PBEsol run on (010) Al3AsSb2 surface (Imm2), 12.7-Å-thick slab finished: E_vac − E_VBM = 4.82 eV
PBE run on diamond cubic Si (Fd-3m), (001) surface, 13.7 Å film, hydrogen-capped finished: E_vac − E_VBM = 4.94 eV